SnSi3O8 (Immm) by SCAN (remark: doubtful: the cell and its end members may not have kept one structure) → energy of mixing from SnO2 and SiO2 in the P42/mnm structure 133.3 meV/atom